r2SCAN run on La₂Au₃ZnAl₄ (space group P4̄m2, No. 115) finished: avg. Bader charge (La) = 1.56 e, avg. Bader charge (Au) = -2.68 e, avg. Bader charge (Zn) = -0.75 e, avg. Bader charge (Al) = 1.41 e
r2SCAN run on Sr(NO₃)₂ (space group Pa3̄, No. 205) finished: avg. Bader charge (Sr) = 1.72 e, avg. Bader charge (N) = 0.89 e, avg. Bader charge (O) = -0.58 e
r2SCAN+U run on La₁₅Ni₈O₃₂ (space group Cm, No. 8) finished: avg. Bader charge (La) = 2.11 e, avg. Bader charge (Ni) = 1.35 e, avg. Bader charge (O) = -1.33 e
r2SCAN run on Fe₅Zn₃ (space group Pmm2, No. 25) finished: avg. Bader charge (Fe) = 0.05 e, avg. Bader charge (Zn) = -0.09 e
r2SCAN+U run on CaCuMgF₆ (space group C2/c, No. 15) finished: avg. Bader charge (Ca) = 1.71 e, avg. Bader charge (Cu) = 1.45 e, avg. Bader charge (Mg) = 1.79 e, avg. Bader charge (F) = -0.83 e
r2SCAN+rVV10 run on Cs₄Os₂OCl₁₀ (space group Pbca, No. 61) finished: avg. Bader charge (Cs) = 0.87 e, avg. Bader charge (Os) = 1.62 e, avg. Bader charge (O) = -0.82 e, avg. Bader charge (Cl) = -0.59 e
r2SCAN run on BaCuF6 (space group R-3m) finished: avg. Bader charge (Ba) = 1.78 e, avg. Bader charge (Cu) = 1.83 e, avg. Bader charge (F) = -0.60 e
r2SCAN run on Li₂Y₂PaS₆ (space group C2/m, No. 12) finished: avg. Bader charge (Li) = 0.91 e, avg. Bader charge (Y) = 2.02 e, avg. Bader charge (Pa) = 2.23 e, avg. Bader charge (S) = -1.35 e
r2SCAN run on Yb₄Ni₁₃C₄ (space group Cmmm, No. 65) finished: avg. Bader charge (Yb) = 1.49 e, avg. Bader charge (Ni) = -0.16 e, avg. Bader charge (C) = -0.97 e
r2SCAN+U run on BiMnO4 (space group Cmcm) finished: avg. Bader charge (Bi) = 2.11 e, avg. Bader charge (Mn) = 1.98 e, avg. Bader charge (O) = -1.02 e
r2SCAN+U run on Mn₄O₇F (space group P1, No. 1) finished: avg. Bader charge (Mn) = 2.01 e, avg. Bader charge (O) = -1.04 e, avg. Bader charge (F) = -0.73 e
r2SCAN run on Ti₉In₃O₂ (space group C2, No. 5) finished: avg. Bader charge (Ti) = 0.86 e, avg. Bader charge (In) = -1.54 e, avg. Bader charge (O) = -1.55 e
r2SCAN run on Ca₂AgAl₄Si₃ (space group P4̄m2, No. 115) finished: avg. Bader charge (Ca) = 1.39 e, avg. Bader charge (Ag) = -1.59 e, avg. Bader charge (Al) = 1.46 e, avg. Bader charge (Si) = -2.34 e
r2SCAN run on Sr₃In₃Sn₈ (space group Immm, No. 71) finished: avg. Bader charge (Sr) = 1.37 e, avg. Bader charge (In) = -0.15 e, avg. Bader charge (Sn) = -0.46 e
r2SCAN run on TlZnScF₆ (space group Imma, No. 74) finished: avg. Bader charge (Tl) = 0.90 e, avg. Bader charge (Zn) = 1.54 e, avg. Bader charge (Sc) = 2.25 e, avg. Bader charge (F) = -0.78 e
r2SCAN+rVV10 run on NiCoMnS3 (space group P21/m) finished: avg. Bader charge (Ni) = 0.43 e, avg. Bader charge (Co) = 0.65 e, avg. Bader charge (Mn) = 1.14 e, avg. Bader charge (S) = -0.74 e